{"compound": "melt-quenched amorphous InGaZnO4 (quench rate 270 K/ps)", "system": "O atom (bonded to 3 In and 1 Zn; 3.13 Å from the defect) at an O vacancy (charge 0; the missing O was bonded to 2 In and 2 Zn; nearest metals Zn at 1.5 Å, Zn at 1.9 Å, In at 1.9 Å, In at 2.4 Å and Ga at 3.5 Å)", "method": "r²SCAN", "remark": "such values missed their lab check; a learned potential made the glass", "C_Q(¹⁷O) [MHz]": -2.43, "quadrupole asymmetry parameter η": 0.15}
{"compound": "interstitially incorporated C close to where the SiO2 film meets the 4H-SiC(11-20) substrate", "system": "within the a-SiO2 film, 2.2 Å away from interface no. 1, (1 O, 1 Si)-coordinated at net charge +2, (1 O, 2 Si)-coordinated at net charge -2", "method": "HSE06", "remark": "one site in one model; shallow levels aren't counted; includes a wider rearrangement of the stack", "q(EF = E_VBM), 4H-SiC [e]": 1, "stable charge q for a Fermi energy at the 4H-SiC conduction-band edge [e]": 0.00}
{"compound": "non-crystalline In–Ga–Zn oxide with [In]:[Ga]:[Zn] = 2:1:1", "system": "O atom (bonded to 1 In and 2 Ga; 2.78 Å from the defect) at an O vacancy (charge +2; the missing O was bonded to 3 In; nearest metals In at 2.2 Å, In at 2.5 Å, Ga at 2.7 Å, Zn at 2.7 Å and Zn at 2.8 Å)", "method": "HSE06 on r2SCAN geometries", "remark": "such values missed their lab check; a learned potential made the glass; includes a lasting rearrangement of the glass", "C_Q(¹⁷O) [MHz]": 5.48}
{"compound": "CH3C(CH2)(CH3)N/Mo(111)", "method": "rev-vdW-DF2", "net atoms-in-molecules (AIM) charge of the adsorbate [e]": -1.43, "adsorbate-induced work function change, one adsorbate per 1.2 nm² [eV]": -0.49, "highest adsorbate normal-mode frequency (harmonic approximation) [cm⁻¹]": 3011}
{"compound": "reaction Ru(C6H6)(chd)* → Ru(chd)* + C6H6* on Ru(0001) precovered with 7.5 NH per nm²", "system": "1.59 nm² cell, chd: 1,3-cyclohexadiene", "method": "harmonic transition-state theory on RPBE//rev-vdW-DF2", "remark": "the path may rise further; only an estimate, as no saddle converged; may be too fast, as any rise to the separated fragments isn't counted; the reactant is unbound in this method, so this means little", "log10 k_fwd (s⁻¹) at 200 °C": -9.0, "log10 k_fwd (s⁻¹) at 300 °C": -5.2, "log10 k_fwd (s⁻¹) at 400 °C": -2.6}
{"compound": "OH-terminated α-cristobalite SiO2(101) bearing 4.9 single Si–OH groups per square nanometer", "system": "C atom (in C7H9O2Si; bonded to H and 2 C; one of 5 alike) of the adsorbed product of the step O-SiPh(OMe)2* + H2O → O-SiPh(OH)(OMe)* + MeOH (earlier: SiPh(OMe)3 binds at O-H and loses OMe as MeOH), 0.61 nm⁻² coverage", "method": "r2SCAN ΔSCF on r2SCAN+rVV10 geometries", "remark": "its lab check passed, but had no case like this; the product may have lower forms", "C 1s BE (vs. E_vac of the adsorbate-free surface, one-point calibration to experiment) [eV]": 290.22}
{"compound": "otherwise clean Si(001)-(2×1) surface", "system": "band of the Si-H stretch of SiH bonded to three Si (one mode per cell) at the reacting site before the step Cl* + H* → HCl(g) (at the two atoms of one dimer (Si-Cl and Si-H)), cell area 2.4 nm²", "method": "rev-vdW-DF2", "average length of the bonds undergoing the stretching vibration [Å]": 1.503}
{"compound": "non-crystalline Al2O3 with 7.2 surface OH groups per square nanometer", "system": "MoO2Cl2 adsorbed on a full inhibitor layer of iodoethane (bound by EtI + H* → C2H5* + HI; 4.5 per nm²), less one molecule per cell,, 1.11 nm² supercell", "method": "r2SCAN+rVV10", "remark": "not checked against measurements; one patch of a glass that a learned potential made; the slab has a lower form", "adsorption energy for molecular (undissociated) adsorption, negative if favourable [eV]": -1.18}
{"compound": "CuCl2(001)", "system": "reaction Cu* + CO(g) → Cu(CO)* at a top Cu atom (originally bonded to 4 Cl), 1.67 nm² surface cell", "method": "HSE06-D3(BJ)//r2SCAN+rVV10", "remark": "not checked against measurements; a lower magnetic state may exist; an electron also moves, which the equation doesn't show; its electronic state is in doubt", "reaction energy for uptake of the ligand [eV]": 1.53}
{"compound": "a free-standing (010) film of 6 cation layers cut from polar orthorhombic (Pca21) HfO2", "system": "polar axis c, with 1 × (3 O replaced by 2 N) on each face per 26 Å² cell", "method": "HSE06 on r2SCAN+rVV10 geometries", "remark": "not checked against measurements", "surface energy σ (mean of both faces, relative to the crystal and free NH3 and H2O at 0 K) [J m-2]": 4.69, "formation energy relative to bulk monoclinic P21/c and gas-phase NH3 and H2O at 0 K [meV per cation]": 1356.6, "energy of the parent bulk crystal relative to the bulk monoclinic (P21/c) phase [meV per cation]": 72.4, "ΔE_rxn for the bare film reacting with NH3 to release H2O, per 3 O exchanged for 2 N (negative = exothermic) [eV]": 4.537, "magnitude of the vacuum-level offset between the two faces [eV]": 0.00, "ionization energy shift with respect to the bare film (referenced to the bulk band edge, average of both faces) [eV]": -0.31}